KLiCu2Br4 [I222] / r2SCAN meta-GGA (remark: without LO-TO splitting) / highest-frequency Γ mode without LO–TO splitting 303 cm-1
CsOsF6 [R-3m] / TM / net magnetization 0.4 μB/atom
KLi2Sb [Fm-3m] / r2SCAN meta-GGA / formation energy -0.6 eV atom⁻¹
Sr2AgZn [Amm2] / GGA-PBEsol (remark: without LO-TO splitting) / highest-frequency Γ mode without LO–TO splitting 143 cm-1
W8Hg [I4/mmm], with the lattice vectors of Ta8Hg / r2SCAN meta-GGA (remark: without LO-TO splitting) / highest-frequency Γ mode without LO–TO splitting 187 cm-1
Fe6SnGe [P4/mmm] / HSE06 hybrid DFT (remark: without LO-TO splitting) / highest-frequency Γ mode without LO–TO splitting 277 cm-1
HfSn2O6 [P-31m], ε_[0001] = +1.2%, uniaxial / PET-MAD-S 1.6+D3(BJ) (machine-learned potential) / min. optical phonon freq. at Γ (imag. as negative) 102.0 cm-1
Rh4Bi4SeS3 [R3] / AM05 (remark: doubtful: it includes the strain energy of another functional's geometry) / enthalpy of mixing ΔH_mix from the P213 end members RhBiSe and RhBiS 6.890 meV/atom
TiPdAu [I4mm] / GGA-PBEsol / ρ_calc 12.44 g/cm³ / average distance from each atom to its closest neighbor 2.705 Å / lattice parameter a 3.333 Å / c-axis lattice parameter 8.444 Å / avg. NN distance at the Pd site (14 neighbors) 2.923 Å
W2NbC2Si [Cm] / GGA-PBEsol (remark: doubtful) / room-temperature resistivity 114 micro-ohm cm
ScWO4 [Cmmm], with the lattice vectors of DyWO4 / PET-OMat-S (machine-learned potential) (remark: without LO-TO splitting) / highest-frequency Γ mode without LO–TO splitting 674 cm-1
CsLiZn2P2 [P-3m1] / GGA-PBEsol / atomic volume 20 Å³ per atom